2D α-In₂Se₃-like GaInSSe₂ with the bottom-to-top atomic sequence Se-Ga-S-In-Se, the polar form is the one with its fourfold metal below, uniform polarization reversal at fixed lattice, at the transition state by r2SCAN+rVV10 (remark: not checked against measurements) -> shortest Ga-Se distance (Ga with 6 neighbors) 2.52 Å, longest Ga-Se distance (Ga with 6 neighbors) 2.55 Å, shortest Ga-S distance (Ga with 6 neighbors) 2.58 Å, longest Ga-S distance (Ga with 6 neighbors) 2.79 Å, In-S distance (In with 4 neighbors) 2.39 Å, shortest In-Se distance (In with 4 neighbors) 2.59 Å